First-principles data

[r2SCAN meta-GGA] MgZr5Co6 (space group Immm): Fermi-level DOS projected onto Zr 4d orbitals (per eV per Zr atom) = 0.44, Fermi-level DOS projected onto Co 3d orbitals (per eV per Co atom) = 0.16
[r2SCAN+rVV10] CdC10N2H8Br2 (space group #65): me* = 4.50 m0